Simulation summary

LaPdGe (space group P63/mmc) by r2SCAN -> net magnetization 0.00 μB per atom
YAlC (space group Cmcm), (011) surface by vdW-DF3-opt2 -> E_vac − E_F 3.38 eV
Bi16HfO19(SO3)7 (space group P1), (1-10) slab by r2SCAN (remark: perhaps lowered by a distortion) -> γ_surf 0.51 J/m^2
Zr2O (space group P-31m), (0001) slab by r2SCAN+rVV10 -> E_vac − E_F 3.94 eV
TbNiB4 (space group I4/mmm) by r2SCAN -> atomic volume 10.0 Å³/atom
MnCu8 (space group I4/mmm) by r2SCAN -> ΔE_f 0.00 eV/atom
WHg7As8P8 (space group P1) by r2SCAN+rVV10 -> ρ 7.16 g cm⁻³, formation energy ΔE_cp relative to the most competing phases 258 meV/atom, crystal binding energy relative to isolated atoms 2.57 eV/atom, DOS(E_F) 0.05 per eV per atom
Sc4As3Se (space group Cmmm), (010) slab by r2SCAN (remark: on the ScAs side of (010), N next to Sc, H to As) -> r²SCAN co-adsorption energy of adjacent NH3 fragments 0.64 eV
TiTa2C3 (space group Immm) by PBEsol -> ΔE_f -0.81 eV/atom
ScMoGe (space group I4/mmm) by r2SCAN -> shear elastic modulus 44 GPa, tensile modulus 118 GPa
ScCoSn (space group Pnma) by r2SCAN -> shear elastic modulus 52 GPa, tensile modulus 130 GPa
La2AgSe (space group Cmcm), (111) surface by r2SCAN -> γ_surf 0.69 J/m^2